DFT results

According to isotropic Eliashberg theory in PBEsol, rhombohedral ordered Hf$_{0.5}$Zr$_{0.5}$N (R-3m) has a superconducting transition temperature from isotropic Eliashberg theory of 7.0 K.

At the r2SCAN+rVV10 level, HgAsO3 (P-31m) shows a formation energy of -1.09 eV/atom.

At the r2SCAN with independent particles and HSE06's gap, where absorption reaches 1 per μm level, Na2Zn2Se3 (C2/c) shows an absorption onset (α = 1 μm⁻¹) of 2.67 eV.

At the r2SCAN level, HgZnSeS (R3m) shows a density of 6.47 g/cc, an E$_{hull}$ (compound itself excluded from the hull) of 106 meV atom⁻¹ and a cohesion energy of 2.36 eV/atom.

At the r2SCAN level, AuCu3-type LaPd$_{3}$ shows a formation energy of -0.82 eV/atom.

According to r2SCAN, rock-salt lanthanum monoxide (Fm-3m) has a formation energy of -3.03 eV/atom.

According to r2SCAN+U, rhombohedral F$_{6}$HfNi (R-3) has a density of 5.15 g/cc and an E$_{hull}$ (compound itself excluded from the hull) of 13 meV atom⁻¹.

At the HSEsol level, orthorhombic InS (Pnnm) shows a static relative permittivity of 13.7.

At the HSE06 level, triclinic Cu$_{3}$O$_{14}$V$_{4}$Zn (P1) (temperature: 300) shows a Γ$_{4ph}$/Γ$_{total}$ of heat-carrying modes (300 K, BTE, HSE06) of 28.6 % and a mean free path above which phonons carry half of the heat at 300 K (Boltzmann transport, HSE06) of 9.7 nm.

According to r2SCAN, of the electrons alone, at long wavelengths, monoclinic ordered Ba$_{0.25}$Sr$_{0.75}$ZrO$_{3}$ (Pm) has a double refraction of 0.010 and an optical index n of 2.076.

At the r2SCAN level, trigonal Ca$_{9}$O$_{2}$Pb$_{3}$ (P-3m1) shows an electron-phonon coupling strength calculated with r2SCAN for 0.05 added electrons per atom of 0.17, a r2SCAN logarithmically averaged phonon energy ħω_log with 0.05 added electrons per atom of 15.9 meV, a superconducting critical temperature T$_{c}$ at an electron doping of 0.05 per atom (anisotropic theory, r2SCAN) of 0.0 K and a r2SCAN-calculated critical temperature for superconductivity at an electron doping level of 0.05 per atom of 0.0 K.

According to G0W0 from r2SCAN (with r2SCAN's spin-orbit coupling added), orthorhombic Mg$_{2}$O$_{3}$Zn (Immm) has a theoretical E$_{g}$^dir (G0W0+SOC) of 6.36 eV.

According to r2SCAN+rVV10, monoclinic Ag$_{2}$GeHgS$_{3}$Se (Pc) has a bulk modulus B$_{0}$ of 56 GPa.

According to r2SCAN+rVV10, tetragonal AlFeMn (P4/nmm) has a max. atomic moment of 3.50 μ_B, a saturation magnetic polarisation J$_{s}$ of 0.00 T, an unsigned degree of spin polarisation at E$_{F}$ of 0.00 % and an energy of the lowest non-ferromagnetic order relative to the ferromagnetic state of -4 meV per magnetic atom.

At the r2SCAN level, cubic Ba$_{2}$O$_{6}$ReY (Fm-3m) shows a formation energy of -2.93 eV/atom.

At the r2SCAN level, orthorhombic strontium hexafluorozirconate (SrZrF$_{6}$) (Cmme) shows a density of 4.41 g/cc, an E$_{hull}$ (compound itself excluded from the hull) of -9 meV atom⁻¹ and a cohesion energy of 5.76 eV/atom.